Computed values

r2SCAN+rVV10 with HSE06 band edges run on monoclinic GeP [C2/m], O on P's site, site 4i at 0.34 0 0.32, in the growth that favours it most (remark: further charges may be stable) finished: formation energy (EF = Eg/2) = 1.94 eV
r2SCAN with HSE06 band edges run on GaLa2N3 [No. 15], interstitial N, chemical potentials set by the host's decomposition products (remark: further charges may be stable) finished: formation energy (EF = Eg/2) = 2.69 eV
r2SCAN with HSE06 band edges run on In2Sc4O9 [No. 165], In-site Sn, in the growth limit that most favours this defect finished: formation energy (EF = Eg/2) = -0.51 eV
r2SCAN with HSE06 band edges run on stannite-type InZn2CuSe4, H in an interstitial position, in the growth limit that most favours this defect (remark: further charges may be stable) finished: formation energy (EF = Eg/2) = 1.63 eV
r2SCAN with HSE06 band edges run on defect chalcopyrite zinc aluminum selenide, Se vacancy defect, in the growth limit that most favours this defect finished: formation energy (EF = Eg/2) = 1.80 eV
r2SCAN with HSE06 band edges run on spinel zinc thioaluminate, Zn-site Fe, in the growth limit that most favours this defect finished: formation energy (EF = Eg/2) = 0.00 eV
r2SCAN+rVV10 with HSE06 band edges run on Ga2TeSe2 [No. 109], Se-on-Ga antisite, in the growth limit that most favours this defect (remark: further charges may be stable) finished: formation energy (EF = Eg/2) = 1.97 eV
r2SCAN with HSE06 band edges run on lapieite (NiCuSbS3), interstitial S, in the growth limit that most favours this defect (remark: further charges may be stable) finished: formation energy (EF = Eg/2) = 2.10 eV
r2SCAN with HSE06 band edges run on chalcopyrite beryllium silicon nitride, N-on-Si antisite, in the growth limit that most favours this defect finished: formation energy (EF = Eg/2) = 7.79 eV
r2SCAN with HSE06 band edges run on AlGaO3 [No. 33], Al-site Si, Wyckoff 4a (0.18, 0.47, 0.2), at the chemical potential limit that most favors the defect finished: formation energy (EF = Eg/2) = 0.10 eV
r2SCAN+rVV10 with HSE06 band edges run on C4H8Li2O8 [No. 2], O vacancy defect, Wyckoff 2i, x = 0.47, y = 0.02, z = 0.72, at equilibrium with the decomposition phases (remark: further charges may be stable) finished: formation energy (EF = Eg/2) = 0.30 eV
r2SCAN with HSE06 band edges run on TiGeO4 [No. 14], interstitial O, in the growth limit that most favours this defect (remark: further charges may be stable) finished: formation energy (EF = Eg/2) = 3.56 eV
r2SCAN with HSE06 band edges run on Cd3(AsO4)2 (cadmium arsenate) [No. 14], O-site Cl, Wyckoff site 4e at 0.12, 0.56, 0.11, growth conditions giving the lowest defect formation energy finished: formation energy (EF = Eg/2) = 0.75 eV
r2SCAN+rVV10 with HSE06 band edges run on zinc-blende CdTe [F-43m], O on Te's site, in the growth that favours it most finished: formation energy (EF = Eg/2) = 1.20 eV
r2SCAN+rVV10 with HSE06 band edges run on Sr3In2P4 [Pnnm], P on In's site, in the growth that favours it most (remark: further charges may be stable) finished: formation energy (EF = Eg/2) = 1.81 eV
r2SCAN with HSE06 band edges run on AgBiS2 [R-3m], S vacancy, in the growth that favours it most (remark: further charges may be stable) finished: formation energy (EF = Eg/2) = 1.25 eV
r2SCAN with HSE06 band edges run on Ba2AgSi3 [Fddd], Al on Si's site, site 32h at 0.11 0.3 0.88, in the growth that favours it most finished: formation energy (EF = Eg/2) = 0.43 eV
r2SCAN with HSE06 band edges run on Sc2ZnS4 [No. 227], Sc-on-Zn antisite, in the growth limit that most favours this defect finished: formation energy (EF = Eg/2) = -0.40 eV
r2SCAN with HSE06 band edges run on rhombohedral copper scandium oxide, interstitial O, in the growth limit that most favours this defect finished: formation energy (EF = Eg/2) = 1.07 eV
r2SCAN+rVV10 with HSE06 band edges run on NiAs-type magnesium telluride [No. 194], Te vacancy defect, in the growth limit that most favours this defect (remark: further charges may be stable) finished: formation energy (EF = Eg/2) = 0.52 eV
r2SCAN with HSE06 band edges run on CoBiSe [No. 198], Se-site P, in the growth limit that most favours this defect finished: formation energy (EF = Eg/2) = 1.34 eV
r2SCAN+rVV10 with HSE06 band edges run on AgGaTeS [I212121], Te vacancy, in the growth that favours it most (remark: further charges may be stable) finished: formation energy (EF = Eg/2) = 1.88 eV
r2SCAN with HSE06 band edges run on HgMg2S3 [No. 43], S-on-Hg antisite, in the growth limit that most favours this defect (remark: further charges may be stable) finished: formation energy (EF = Eg/2) = 1.93 eV
r2SCAN with HSE06 band edges run on pyrite-type SiN2, N-site P, chemical potentials set by the host's decomposition products (remark: further charges may be stable) finished: formation energy (EF = Eg/2) = 5.90 eV